crystal & symmetry & theory & cell volume per atom [A^3/atom] \\
\hline
Rb2AgRhF6 & Fm-3m & DFT-r2SCAN & 16.3 \\